Calculated properties

| crystal | space group | case | functional | result |
|---|---|---|---|---|
| ScSrTe4Y | P2/m | - | HSE06 | shortest distance from Y to its first shell of neighbours 3.017 Å; longest distance from Y to its first shell of neighbours 3.073 Å |
| Sc2Rh3In2 | R-3m | - | PBEsol | formation energy -0.74 eV/atom |
| In3Ni3Rh3ScY2 | Imm2 | - | PBEsol | formation energy -0.54 eV/atom |
| Sr2RuGa | R3m | -1.5% biaxial strain in the (0001) plane | HSE06 | theoretical band gap 0.00 eV |
| C4NbSiV2 | P3m1 | - | PBEsol | formation energy 0.10 eV/atom |
| AlAs4GaIn4P2 | Cm | under biaxial strain of -1.5% in the (001) plane | PET-MAD-S 1.6+D3(BJ) (machine-learned potential) | volume 24.7 Å³/atom |
| H2Rb2Te | C2/c | under biaxial strain of +0.8% in the (100) plane | r²SCAN | volume 31.4 Å³/atom |
| K2SeSnTe3Zn | Cm | - | r²SCAN | density 4.252 g/cm³; mean distance to the nearest neighbour 2.821 Å; lattice constant a 8.435 Å; lattice constant b 8.759 Å; lattice constant c 7.931 Å; β of the conventional cell 105.2 ° |